Task: estimate the r²SCAN result for a neutral missing Cu atom in LaCuAuGe2 (I-4m2, No. 119) (pure-element reservoirs, 25-atom supercell).
Answer: formation energy E_f 0.50 eV

Q: What does HSE06 give for ScCu4P2(11-20) surface (R-3m, No. 166) (film thickness 5.9 Å) (remark: doubtful: it includes the strain energy of another functional's geometry)?
A: The surface energy γ is 1.21 J/m².

Task: estimate the r2SCAN+D3(BJ)-ATM result for a neutral missing C atom (site 2 of 5) in Zr3TiMoC5 (Cm, No. 8) (pure-element reservoirs, 30-atom supercell).
Answer: formation energy E_f 1.17 eV

Task: estimate the PBEsol result for Pd3B (P6_322, No. 182).
Answer: elastic constant C33 250.3 GPa, elastic constant C44 61.51 GPa, Poisson's ratio ν_H in the Hill approximation 0.381, polycrystalline longitudinal sound velocity 5.070 km s⁻¹, speed of sound (shear waves, polycrystal) 2.221 km s⁻¹ and elastic Debye temperature θ_D 317.7 K

Q: What does optB88-vdW+U give for CaCr2Se4 (P2/m)?
A: The maximum site-projected spin moment is 3.372 μ_B.

Task: estimate the evGW@r2SCAN result for the neutral Xe interstitial in In2TeSe (P-3m1, No. 164) (supercell size: 32 atoms).
Answer: calculated largest eigenvalue gap in the neighborhood of the Fermi level 0.713 eV and calculated HOMO-LUMO gap 0.713 eV

Q: What does PET-OMat-S (machine-learned potential) give for La incorporated on the Y sublattice (next to 6 S) in Y3SeS2 (P-3m1, No. 164) (substituted fraction x = 1/12)?
A: The ΔE_sub is -0.22 eV.

Q: What does vdW-DF2 give for a two-dimensional (2D) nanosheet of TiNiSnS3 (P2_1/m, No. 11) (2-layer)?
A: The cleavage energy is 0.47 J/m².